First-principles data

Ni3CuAl2 [P3m1]
functional: EAM (force field)
remark: doubtful: it relaxed to a cell whose proportions differ from the given one's by over 8%; without LO-TO splitting
highest phonon wavenumber at q = 0 (without LO–TO splitting): 299 cm^-1

Tl2VF4 [I4/mmm]
functional: PET-OMat-S (machine-learned potential)
remark: without LO-TO splitting
highest phonon wavenumber at q = 0 (without LO–TO splitting): 439 cm^-1